MACE-MPA-0 (machine-learned potential) run on Ca2HfRuO6 (space group I4/m) finished: enthalpy of formation = -2.71 eV per atom
HSE06@PBE run on alpha-trilithium nitride, (10-10) facet, 12.5 Å film finished: theoretical lowest direct band-gap energy E_dir = 2.097 eV
HSE06 run on W₂MoSi₆ (space group C222) finished: theoretical lowest direct band-gap energy E_dir = 1.016 eV
HSE06@PBE run on ordered Ga₀.₅Al₀.₅As (space group P3m1), (11-20) facet, 12.0 Å film finished: E_vac − E_CBM = 3.73 eV
PBE run on RuIr (space group P4/mmm), (110) facet, 9.5 Å film (remark: doubtful: it includes the strain energy of another functional's geometry) finished: surface energy per unit area = 3.08 J m-2
RPBE run on Hf₂TaNbC₄ (space group P4/mmm), (110) facet, 6.8 Å film (remark: doubtful) finished: mean density of states in a window of roughly ±0.2 eV centred on E_F = 0.255 states/eV per atom
LDA run on ilmenite-type MgSnO3 (space group R-3), (11-20) surface, 10.7 Å film (remark: doubtful: it includes the strain energy of another functional's geometry) finished: surface energy per unit area = 1.83 J m-2
PBE run on CdMgZnO3 (space group Cm) finished: energy relative to the composition-weighted average of CdZn₂O₃ and CdMg₂O₃ in their Cm forms = -3.345 meV atom⁻¹
PBEsol run on TiSiC₂ (space group R3m) finished: unit-cell edge length a = 3.173 Å, c-axis length = 16.00 Å, ρ_calc = 3.568 g/cm³, average nearest-neighbor distance ⟨d_NN⟩ = 1.930 Å, min. internuclear distance = 1.903 Å
LDA run on CdI2-type GeI2 (space group P-3m1), sheet, 1 layer finished: energy of cleavage = 0.15 J m-2
r2SCAN run on InPb₄Te₅ (space group I4/mmm), (110) facet, 12.8 Å film finished: workfunction = 4.17 eV
PBEsol run on AuCuSn₂ (space group Pnnm), (010) facet, 14.6 Å film finished: mean density of states in a window of roughly ±0.2 eV centred on E_F = 0.403 states/eV per atom
PBEsol run on ordered AlP₀.₄As₀.₆ (space group I-4m2), Ge substitutional on Al (next to 4 As), 1 in 15 finished: theoretical width of the largest electronic gap close to E_F = 1.262 eV, theoretical E_LUMO − E_HOMO = 0.000 eV
PBEsol run on AlN (space group Fm-3m), Ga substituting for Al, 1 in 16 finished: substitution energy = 2.68 eV
PBE run on GeSi₂N₄ (space group P2₁/m), (010) facet, 4.5 Å film finished: ionization potential = 5.90 eV
PBE+D3(BJ) run on TaMoS₄ (space group P-6m2), As substitutional on S (next to 3 Ta), 6.25% As finished: mean density of states in a window of roughly ±0.4 eV centred on E_F = 0.367 states/eV per atom